Calculated properties

Within HSE06@PBE, a Ga<sub>5</sub>NP<sub>4</sub>(100) slab (Imm2) (3.7 Å film) is found to have a valence band maximum below the vacuum level of 6.4 eV.

Within DFT-r2SCAN, the (11-20) face of Al<sub>2</sub>WO<sub>6</sub> (aluminum tungsten oxide) (P-31m) (4.8 Å film) is found to have a valence band maximum below the vacuum level of 7.8 eV.